DFT-r2SCAN gives the (01-18) face of Ac₂MgGeO₆ (No. 155) a surface formation energy of 1.25 J m-2.